isolated slab with 5 metal-atom layers built from bulk ferroelectric Pca21 HfO$_{2}$ in the (111) orientation, polar axis [001], coverage of 2 H$_{2}$O per 45 Å² on each face, with 1 H⁺ per 45 Å² shifted from the positive face to the negative face | r2SCAN+rVV10 (remark: not checked against measurements) | mean d(M–O_3c) at the P⁺ surface: 2.15 Å | average Bader charge of O_3c on the P+ surface: -1.32 e | mean d(M–O_4c) at the P⁺ surface: 2.17 Å | average Bader charge of O_4c on the P+ surface: -1.33 e | d$_{avg}$(OH–cation) for 2-fold coordination at the positive polar surface: 2.24 Å | Bader charge averaged over OH species bonded to 2 cations at the surface with positive bound charge: -0.70 e
antipolar o-Hf$_{0.5}$Zr$_{0.5}$O$_{2}$ (010) film (Pbca, freestanding, 6 cation layers thick), orientation given in the axes of a 10.0 × 5.2 × 5.1 Å cell, Hf planes alternating with Zr planes, 5 H$_{2}$O per surface, in-plane cell area 51 Å² | r2SCAN+rVV10 (remark: not checked against measurements; some molecules are loosely bound and turn easily; sensitive to the arrangement of H) | mean M–(μ_3-O) bond distance on the face with the higher vacuum energy level: 2.12 Å | Bader charge averaged over O atoms bound to 3 cations on the face of higher vacuum level: -1.33 e | mean bond distance of OH attached to 1 cation on the side with the higher vacuum level: 2.10 Å | average net Bader charge of OH with 1 cation neighbor at the higher-vacuum-level surface: -0.69 e | avg. bond length of OH bound to 2 cations (higher-E$_{vac}$ face): 2.15 Å | average Bader charge of OH bonded to 2 cations on the surface with the higher vacuum level: -0.67 e